Computed values

With G0W0@r²SCAN, with the vacuum from r²SCAN, we obtain for a (111)-oriented strontium orthotitanate surface [Pbam] (remark: the crystal distorts in a learned potential) a G0W0 electron affinity of 0.06 eV and an IP (G0W0, most stable surface) of 4.79 eV.
Calculations on a (11-20)-oriented magnesium orthotellurate surface [R-3] with G0W0@r²SCAN, with the vacuum from r²SCAN (remark: about 0.6 eV more on a face of like energy) yield a G0W0 electron affinity of 1.52 eV and an IP (G0W0, most stable surface) of 7.87 eV.
With band alignment in G0W0 (on r²SCAN's bands), we obtain for a (101)-oriented GaAl2N3 surface [Cm] (against: GaN) a G0W0 electron affinity of 2.09 eV, a G₀W₀ CBO vs. GaN of 1.38 eV, a hole barrier height Φ_h from GaN (G0W0) of 0.34 eV and a minimum carrier injection barrier from GaN in G0W0 of 0.34 eV.
Calculations on a (110)-oriented MgCdSi2P4 surface [I-4] with G0W0@r²SCAN, with the vacuum from r²SCAN yield a G0W0 electron affinity of 4.03 eV and an IP (G0W0, most stable surface) of 6.34 eV.